Calculated properties

r²SCAN predicts that 121Sb Mössbauer spectroscopy of VSbSe4O12 (space group No. 14) has an isomer shift against InSb (Sb) of 8.07 mm/s, a quadrupole coupling (Sb) of 2.22 mm/s, a field gradient Vzz (Sb) of -5.07 ×10²¹ V/m² and a field gradient's asymmetry (Sb) of 0.30.